Calculated properties

Zr on Al's site next to Zr on Al's site in alpha-Al2O3 (R-3c) (charge -1, spin 1/2, about Ci symmetry, nucleus: Al with 6 O at 1.82 to 1.99 Å, 3.24 Å from the atom with the most spin, mean of 2 alike) was studied in r2SCAN on HSE06 geometries (remark: the isotropic part lacks core polarization), where its isotropic hyperfine parameter a for ²⁷Al equals 21.2 MHz and its ²⁷Al anisotropic hyperfine constant b (A∥ = a + 2b) equals 0.41 MHz. O on N's site next to Sc on Al's site in wurtzite AlN (P63mc) (charge 0, spin 1/2, about C1 symmetry, nucleus: Al with 4 N at 1.87 to 1.91 Å, 3.0 Å from the atom with the most spin) was studied in PBEsol on HSE06 geometries (remark: the isotropic part lacks core polarization), where its isotropic hyperfine parameter a for ²⁷Al equals -0.22 MHz and its ²⁷Al anisotropic hyperfine constant b (A∥ = a + 2b) equals 3.46 MHz.